{"compound": "amorphous HfO2 film surface with an areal OH density of 6.7/nm²", "system": "methoxo(methyl)bis(methylcyclopentadienyl)hafnium adsorbed on a full inhibitor layer of butanethiol (bound by BuSH + OH* → C4H9S* + H2O; 3.3 per nm²), less one molecule per cell,, in-plane cell area 1.19 nm²", "method": "transition-state theory on HSE06-D3(BJ)//r²SCAN+rVV10", "remark": "not checked against measurements; one patch of a glass that a learned potential made; with estimated vibrations", "Arrhenius activation energy of molecular desorption (250 °C) [eV]": 0.89, "log10 of the rate constant of molecular desorption in s⁻¹ (150 °C)": 8.1, "log10 of the rate constant of molecular desorption in s⁻¹ (250 °C)": 10.1, "log10 of the rate constant of molecular desorption in s⁻¹ (350 °C)": 11.5}